Computed values

Within ωB97X-D3(BJ), gaseous SnMe3(NC4H8) (name: trimethyl(pyrrolidino)tin) is found to have a largest C-Sn-N angle of 109 degrees.
Within ωB97X-D3(BJ), gaseous SnMe3(NC4H8)⁻ (doublet, anion of: trimethyl(pyrrolidino)tin) (remark: the ion is at best metastable) is found to have a largest C-Sn-N angle of 168 degrees.